First-principles data

Calculations on monoclinic NaRuH2Cl8 (C2/m) with r²SCAN+rVV10 yield an effective mass of electrons of 4.20 m₀.